First-principles data

Ca3Pt–amorphous ZrO2 interface / r2SCAN with HSE06 band edges (remark: a learned potential made the glass; doubtful) / hole barrier 4.40 eV